DFT results

crystal & symmetry & functional & remark & formation energy from the elements [eV atom⁻¹] \\
\hline
tetragonal ordered MgSn0.5Si0.5N2 & I-4, #82 & PBEsol+D3(BJ) & doubtful: it includes the strain energy of another functional's geometry & -1.10 \\
tetragonal LaBiSc2O6 & P4/mmm, #123 & SevenNet-0 (machine-learned potential) & - & -2.72 \\